Calculated properties

CuGa₂AlO₅ (space group P3m1) was studied in BEEF-vdW (remark: doubtful: it relaxed to a cell whose proportions differ from the given one's by over 8%), where its DOS within ~0.2 eV of E_F equals 0.444 states/eV per atom. NbSi₃C₂Ge₂ (space group P4̄m2) was studied in MS2 (remark: doubtful), where its DOS within ~0.2 eV of E_F equals 0.340 states/eV per atom.